Computed values

formula; symmetry; method; formation energy [eV atom⁻¹]
PdCuGa₂; P4/mmm; r2SCAN; -0.3